Calculated properties

low-density amorphous InGaZnO4 (4.75 g/cm³), Zn atom (bonded to 4 O; 2.49 Å from the defect) at an O vacancy (charge 0; the missing O was bonded to 2 In and 1 Ga; nearest metals In at 1.5 Å, Ga at 1.7 Å, Zn at 2.5 Å, In at 2.7 Å and Ga at 3.0 Å) by LAK on r2SCAN geometries (remark: such values missed their lab check; a learned potential made the glass; includes a lasting rearrangement of the glass; the sign means little, as η is near 1) → quadrupole coupling C_Q of ⁶⁷Zn -16.2 MHz